DFT results

| Compound | Case | Method | Remark | Initial-state Ga 1s binding-energy shift (relative to its element's mean in the defect-free film) [eV] | Initial-state Ga 1s binding-energy shift (relative to the same atom without the defect) [eV] |
|---|---|---|---|---|---|
| non-crystalline InGaZnO4 | Ga atom (bonded to 4 O; 3.34 Å from the defect) at an O vacancy (charge +2; the missing O was bonded to 3 In and 1 Zn; nearest metals Zn at 1.7 Å, In at 2.2 Å, In at 2.3 Å, Ga at 3.1 Å and Ga at 3.3 Å) | r2SCAN meta-GGA | not checked against measurements; a learned potential made the glass; includes a lasting rearrangement of the glass; without the cell's charged background, about 0.2 eV higher per unit of positive charge; with the core hole its sign may differ | -0.01 | 0.40 |